Computed values

P3 Si1 Te4 Y8 [R3̄m, No. 166] / r²SCAN+rVV10 / unscreened plasma energy of free electrons 3.69 eV / least unscreened plasma energy over polarisations 2.68 eV / lowest plasmon 1.24 eV / width of clear window above plasmon 0.06 eV / sunlight absorbed by an opaque piece 63 % / daylight through a 10 nm film 51 %
Mg1 Sn1 Sr2 [Fm3̄m, No. 225] / r²SCAN / unscreened plasma energy of free electrons 2.32 eV / lowest plasmon 10.69 eV / sunlight absorbed by an opaque piece 42 % / daylight through a 10 nm film 24 % / mean interband ε2 from 800 to 2500 nm 25
As2 Ga1 Ni7 [I4/mmm, No. 139] / r²SCAN / unscreened plasma energy of free electrons 4.18 eV / least unscreened plasma energy over polarisations 3.98 eV / lowest plasmon 18.90 eV / plasmonic quality −ε1/ε2 at 633 nm 0.48 / sunlight absorbed by an opaque piece 36 % / daylight through a 10 nm film 27 %
Au1 La1 Sb1 [P3m1, No. 156] / r²SCAN+rVV10 / unscreened plasma energy of free electrons 3.32 eV / least unscreened plasma energy over polarisations 3.16 eV / lowest plasmon 0.83 eV / interband onset 0.85 eV / width of clear window above plasmon 0.01 eV / sunlight absorbed by an opaque piece 54 %